Computed values

Calculations on (Gd, Ti)-codoped Hf0.5Zr0.5O2 in the antipolar Pbca structure (12.5% and 6.25% cation substitution, respectively, with compensating vacancies at 3.12% of O sites) (stress-free, one quasi-random Hf13Zr13Gd4Ti2O62 cell) with DFT-PBEsol (remark: not checked against measurements) yield a shortest pseudocubic lattice parameter of 5.054 Å, a length of the middle pseudocubic axis of 5.114 Å and a longest pseudocubic lattice parameter of 5.245 Å.

With DFT-r2SCAN, we obtain for gadolinium-doped ZrO2 in the polar Pca2_1 phase, Gd on 6.25% of cation sites with compensating V_O on 1.56% of O sites (clamped to the polar phase's (001) plane at +1% biaxial strain, in its own lowest orientation, one quasi-random Zr30Gd2O63 cell) (remark: not checked against measurements) a shortest pseudocubic lattice parameter of 5.077 Å, a length of the middle pseudocubic axis of 5.150 Å and a longest pseudocubic lattice parameter of 5.345 Å.

With DFT (LDA), we obtain for t-ZrO2 (P42/nmc) (clamped to the polar phase's (001) plane at -3% biaxial strain, in its own lowest orientation) (remark: not checked against measurements) a shortest pseudocubic lattice parameter of 4.866 Å, a length of the middle pseudocubic axis of 5.057 Å and a longest pseudocubic lattice parameter of 5.152 Å.

With r2SCAN+rVV10, we obtain for P42/nmc ZrO2 containing 3.12 cation% La, 3.12 cation% Ga and compensating vacancies on 1.56% of O sites (stress-free, one quasi-random Zr30LaGaO63 cell) (remark: not checked against measurements) a shortest pseudocubic lattice parameter of 5.098 Å, a length of the middle pseudocubic axis of 5.102 Å and a longest pseudocubic lattice parameter of 5.194 Å.

Calculations on monoclinic HfO2, space group P21/c (clamped to the polar phase's (001) plane at +2% biaxial strain, in its own lowest orientation) with DFT-r2SCAN (remark: not checked against measurements) yield a shortest pseudocubic lattice parameter of 5.128 Å, a length of the middle pseudocubic axis of 5.130 Å and a longest pseudocubic lattice parameter of 5.352 Å.

With r2SCAN+rVV10, we obtain for antipolar o-ZrO2 (Pbca) with Si substituted at 6.25% of the cation sites (clamped to the polar phase's (001) plane at -2% biaxial strain, in its own lowest orientation, one quasi-random Zr30Si2O64 cell) (remark: not checked against measurements) a shortest pseudocubic lattice parameter of 4.948 Å, a length of the middle pseudocubic axis of 5.113 Å and a longest pseudocubic lattice parameter of 5.200 Å.

Calculations on Ce-substituted ZrO2 (monoclinic, P21/c) with a Ce cation fraction of 6.25% (clamped to the polar phase's (001) plane at -2% biaxial strain, in its own lowest orientation, one quasi-random Zr30Ce2O64 cell) with DFT-PBEsol (remark: not checked against measurements) yield a shortest pseudocubic lattice parameter of 4.976 Å, a length of the middle pseudocubic axis of 5.168 Å and a longest pseudocubic lattice parameter of 5.403 Å.

With r2SCAN+rVV10, we obtain for P42/nmc ZrO2 containing 6.25 cation% Al, 6.25 cation% Y and compensating vacancies on 3.12% of O sites (stress-free, one quasi-random Zr28Al2Y2O62 cell) (remark: not checked against measurements) a shortest pseudocubic lattice parameter of 5.079 Å, a length of the middle pseudocubic axis of 5.104 Å and a longest pseudocubic lattice parameter of 5.138 Å.